Calculated properties

With B2GP-PLYP-D3(BJ)//ωB97X-D3(BJ), we obtain for e + MoCl(OH) → Cl + Mo(OH)+ + 2e (dissociative ionization, gas phase) (remark: not checked against measurements) a thermochemical reaction threshold ΔE(0 K) of 11.74 eV.
With B2GP-PLYP-D3(BJ)//ωB97X-D3(BJ), we obtain for the reaction TeO₃(g) + e⁻ → TeO₂⁺(g) + O⁻(g) + e⁻ (remark: not checked against measurements) a thermochemical reaction threshold ΔE(0 K) of 11.24 eV.
With B2GP-PLYP-D3(BJ)//ωB97X-D3(BJ), we obtain for the gas-phase ion-pair formation e⁻ + SiH2(OMe2) → SiH(OMe2)⁺ + H⁻ + e⁻ (remark: not checked against measurements) a thermochemical reaction threshold ΔE(0 K) of 8.55 eV.
Calculations on the gas-phase electron-impact dissociative ionization CF₂ClI + e⁻ → I⁺ + CF₂Cl + 2e⁻ with CCSD(T)//ωB97X-D3(BJ) yield a thermochemical reaction threshold ΔE(0 K) of 12.31 eV.
Calculations on the gas-phase dissociative electron attachment e⁻ + CH2NHMe → CH3NHCH + H⁻ (parent molecule: methylaminomethyl radical) with ωB97M-V//ωB97X-D3(BJ) (remark: not checked against measurements) yield a thermochemical reaction threshold ΔE(0 K) of 2.20 eV.
Calculations on the gas-phase dissociative ionization e⁻ + Ge(allyl)Me3 → Ge(allyl)Me2⁺ + CH3 + 2 e⁻ with r2SCAN-D4//ωB97X-D3(BJ) (remark: not checked against measurements) yield a thermochemical reaction threshold ΔE(0 K) of 9.23 eV.
Calculations on the gas-phase dissociative electron attachment e⁻ + IrCp(C2H4)(CO) → Ir(C2H4)(CO)⁻ + Cp with r2SCAN-D4//ωB97X-D3(BJ) (remark: not checked against measurements) yield a thermochemical reaction threshold ΔE(0 K) of 2.29 eV.
Calculations on the gas-phase electron-impact dissociative ionization SiClBr₃ + e⁻ → Cl⁺ + SiBr₃ + 2e⁻ with PBE0-D3(BJ)//ωB97X-D3(BJ) (remark: not checked against measurements) yield a thermochemical reaction threshold ΔE(0 K) of 17.35 eV.
With B2GP-PLYP-D3(BJ)//ωB97X-D3(BJ), we obtain for the gas-phase dissociative ionization e⁻ + MoCp2F → MoCpF + Cp⁺ + 2 e⁻ (remark: not checked against measurements) a thermochemical reaction threshold ΔE(0 K) of 11.77 eV.
Calculations on the reaction MoCl₃I(g) + e⁻ → MoCl₃⁺(g) + I⁻(g) + e⁻ with B2GP-PLYP-D3(BJ)//ωB97X-D3(BJ) (remark: not checked against measurements) yield a thermochemical reaction threshold ΔE(0 K) of 8.31 eV.
With ωB97M-V//ωB97X-D3(BJ), we obtain for the gas-phase ion-pair formation e⁻ + SiHMe → SiH⁺ + CH3⁻ + e⁻ (remark: not checked against measurements) a thermochemical reaction threshold ΔE(0 K) of 10.87 eV.
Calculations on the gas-phase dissociative electron attachment e⁻ + InMe2Et → InMeEt⁻ + CH3 with B2GP-PLYP-D3(BJ)//ωB97X-D3(BJ) (remark: not checked against measurements) yield a thermochemical reaction threshold ΔE(0 K) of 1.36 eV.
With B2GP-PLYP-D3(BJ)//ωB97X-D3(BJ), we obtain for the reaction SiCl₃(NH₂)(g) + e⁻ → SiCl₂(NH₂)⁺(g) + Cl⁻(g) + e⁻ (remark: not checked against measurements) a thermochemical reaction threshold ΔE(0 K) of 8.13 eV.
With CCSD(T)//ωB97X-D3(BJ), we obtain for the gas-phase dissociative ionization e⁻ + MoCl2(NMe2) → MoCl2⁺ + NMe2 + 2 e⁻ (remark: not checked against measurements) a thermochemical reaction threshold ΔE(0 K) of 12.14 eV.
With B2GP-PLYP-D3(BJ)//ωB97X-D3(BJ), we obtain for the gas-phase dissociative ionization e⁻ + PhSH → C6H5S (SMILES [S]c1ccccc1) + H⁺ + 2 e⁻ (parent molecule: benzenethiol) (remark: not checked against measurements) a thermochemical reaction threshold ΔE(0 K) of 16.94 eV.
With CCSD(T)//ωB97X-D3(BJ), we obtain for gas-phase negative ion formation via e⁻ + InClBr → InBr⁻ + Cl (remark: not checked against measurements) a thermochemical reaction threshold ΔE(0 K) of 1.29 eV.